Calculated properties

monoclinic GaAl2P3 in Cc by r2SCAN meta-GGA -> magnetic moment 0.0 μB/atom
orthorhombic HgZn2S3 in Fdd2 by r2SCAN+rVV10 -> magnetic moment 0.0 μB/atom
LuWO4 in P-1 by r2SCAN+U -> magnetic moment 0.0 μB/atom
orthorhombic K2AuP in Cmcm by r2SCAN+rVV10 -> magnetic moment 0.0 μB/atom
tetragonal Ga2IrO6 in P4_2/mnm by r2SCAN meta-GGA -> magnetic moment 0.0 μB/atom
hexagonal CoIr in P-6m2 by r2SCAN meta-GGA -> magnetic moment 1.3 μB/atom
orthorhombic Ga2GeO5 in Cmcm by r2SCAN meta-GGA -> magnetic moment 0.0 μB/atom
monoclinic Sc5SbTe5 in C2/m by rev-vdW-DF2 -> magnetic moment 0.0 μB/atom
cristobalite-like germanium diselenide in I-42d by r2SCAN+rVV10 -> magnetic moment 0.0 μB/atom
rhombohedral MgAl2Se2S2 in R-3m by r2SCAN+rVV10 -> magnetic moment 0.0 μB/atom
Fe5Al4Si in P4/mmm by r2SCAN meta-GGA (remark: the magnetic order is undecided) -> magnetic moment 0.3 μB/atom
triclinic Mg4ZrN4 in P-1 by r2SCAN meta-GGA -> magnetic moment 0.0 μB/atom
ScNb2O6 in P21/c by r2SCAN meta-GGA (remark: the magnetic order is undecided) -> magnetic moment 0.1 μB/atom
Gd3As2Te in C2/m by r2SCAN meta-GGA (remark: the magnetic order is undecided) -> magnetic moment 0.0 μB/atom
B19 TiPd in Pmma by r2SCAN meta-GGA (remark: the magnetic order is undecided) -> magnetic moment 0.0 μB/atom
Ag2CuPSe4 in I-4 by r2SCAN meta-GGA -> magnetic moment 0.0 μB/atom
PtGeS in Pca21 by r2SCAN+rVV10 -> magnetic moment 0.0 μB/atom
orthorhombic PdSe2I in Pmma by optB86b-vdW -> magnetic moment 0.0 μB/atom
Mg2Si2AsP3 in C2 by r2SCAN meta-GGA -> magnetic moment 0.0 μB/atom
monoclinic BaV4O9 in P2/c by r2SCAN+U -> magnetic moment 0.0 μB/atom
HfVF6 in Fm-3m by r2SCAN+U -> magnetic moment 0.0 μB/atom
hexagonal MgHf2C in P6_3/mmc by r2SCAN meta-GGA -> magnetic moment 0.0 μB/atom
Ti2InC in P63/mmc by r2SCAN meta-GGA -> magnetic moment 0.0 μB/atom
triclinic ordered Hf0.75Zr0.25O2 in P1 by HSE06 hybrid DFT -> magnetic moment 0.0 μB/atom